Computed values

Task: estimate the r2SCAN result for RbAuO2 (Cmcm).
Answer: bulk modulus B 33 GPa

Q: What does r2SCAN+U+rVV10 give for Cd2MnI6 (P-31m)?
A: The bulk modulus B is 19 GPa.

Q: What does r2SCAN give for NaCuSe2 (Cccm, no. 66)?
A: The bulk modulus B is 41 GPa.

Q: What does PBEsol give for Zr2PbC MAX phase?
A: The bulk modulus B is 128 GPa.